{"formula": "an antiparallel bilayer of HfS2 in AbC AcB stacking", "case": "at -4% biaxial strain, sites lettered from the bottom, anions in capitals", "xc": "rev-vdW-DF2", "remark": "not checked against measurements", "Δφ (electrostatic potential in vacuum, above minus below) [mV]": 84.4, "frequency of the shearing vibration between rigid layers [cm^-1]": 13.3, "layer-breathing mode (LBM) frequency for rigid layers [cm^-1]": 32.1, "ΔV (electrostatic potential averaged over atomic sites, top layer − bottom layer) [mV]": 71.9}